DFT results

[DFT (r2SCAN)] hexagonal Ba2(NO3)(OH)3 (space group #189), (20-21)-oriented surface, terminated by a half layer of OH over O: perpendicular relaxation of the outermost hydrogen atoms away from the slab's central plane = 0.64 Å, perpendicular relaxation of the outermost oxygen atoms away from the slab's central plane = -0.03 Å
[r²SCAN+rVV10] trigonal Mg2Al2S5 (space group #164), hole self-trapping: self-trapping energy E_ST = 0.12 eV, E_t − E_v = 0.56 eV, strain energy of the distorted lattice = 0.44 eV
[DFT (r2SCAN)] Y3CoAlS7 (space group P63), (10-10) surface, ending in half a plane of Co over S, S, S, Y, Y, S, AlS, Y, S, S, S, S, Y, AlS, S, Y, Y, S, S, S and 2 Co: occupied surface-state level above the bulk VBM = 0.32 eV, mean in-plane tensile surface stress = -0.4 N/m
[r²SCAN with HSE06 band edges] tetragonal BaHfN2 (space group #129), V_N defect, 2c site (0.25, 0.25, 0.68), most favorable growth conditions for this defect (remark: further charges may be stable): defect formation enthalpy with the Fermi energy at midgap = 0.17 eV
[r²SCAN+rVV10 with HSE06 band edges] orthorhombic Ag2GeTeS2 (space group #44), V_Ag defect, in the growth regime where the defect forms most readily: defect formation enthalpy with the Fermi energy at midgap = 0.38 eV
[r²SCAN with HSE06 band edges] 3C-SiC, Ru_i defect, in the growth regime where the defect forms most readily (remark: further charges may be stable): E_f(q = +2, E_F = E_VBM) = 4.96 eV, E_f(q = +1, E_F = E_VBM) = 6.95 eV
[hybrid DFT (HSE06)] BaSi2-type BaGe2, (001)-oriented surface, terminated by Ba over 2 Ge, from the bulk band edges: electron affinity (EA) = 2.08 eV
[DFT (r2SCAN)] monoclinic CaMg(AsO4)F (space group #15), (11-1)-oriented surface, terminated by Ca over O and, on the other side, terminated by F over Mg: averaged surface energy E_surf = 0.92 J m-2, occupied surface-state level above the bulk VBM = 0.22 eV, average of the principal surface stresses (mean of both faces, tension positive) = -0.4 N/m
[r²SCAN with HSE06 band edges] CuGaOS (space group P21/c), Ga vacancy (remark: further charges may be stable): unpaired-spin count for q = -2 = 1, unpaired-spin count for q = -3 = 0.00
[DFT (r2SCAN)] Co0.492Pt0.508 (space group #225), chemically disordered alloy: ΔH_mix = -77.6 meV per atom, Ω (regular solution model) = -0.311 eV per shared site, total spin moment per atom = 1.16 μB/atom, density ρ = 15.86 g cm⁻³, departure of the cell volume from Vegard's law (positive if larger) = 3.4 %
[r²SCAN with HSE06 band edges] rhombohedral BiScO3 (space group #161), Fe_Sc defect (remark: further charges may be stable): unpaired-spin count for q = +2 = 3, unpaired-spin count for q = 0 = 5, unpaired-spin count for q = -1 = 4, unpaired-spin count for q = -3 = 4
[DFT (r2SCAN)] C40 TaSi2 (space group P6222), (10-11) surface, ending in half a plane of Si over Si: perpendicular relaxation of the outermost silicon atoms away from the slab's central plane = -0.17 Å
[r²SCAN with HSE06 band edges] Zn4B6O13 (space group I-43m) (remark: only lower bounds): p-type pinning energy E_pin(p) − E_VBM = 1.08 eV, n-type doping limit below the CBM = 0.30 eV
[r²SCAN+rVV10] tetragonal PuOI (space group #129): calculated monolayer band gap = 0.21 eV, calculated minimum direct band gap of the monolayer = 0.22 eV, calculated monolayer bandgap with SOC = 0.22 eV
[r²SCAN+rVV10 with HSE06 band edges] orthorhombic Bi3B5O12 (space group #62), V_B defect, Wyckoff 8d, x = 0.13, y = 0.6, z = 0.23: E(+1/0) - E_VBM = 0.93 eV, E_CBM - E(+1/0) = 3.77 eV, E(0/-1) - E_VBM = 1.21 eV, E_CBM - E(0/-1) = 3.49 eV, E(-1/-3) - E_VBM = 1.49 eV, E_CBM - E(-1/-3) = 3.21 eV
[r²SCAN with HSE06 band edges] tetragonal Sr2RhTaO6 (space group #87), vanadium at the Rh position: E(+2/+1) - E_VBM = 1.17 eV, E_CBM - E(+2/+1) = 1.85 eV, E(+1/0) - E_VBM = 1.73 eV, E_CBM - E(+1/0) = 1.29 eV, E(0/-1) - E_VBM = 2.61 eV, E_CBM - E(0/-1) = 0.41 eV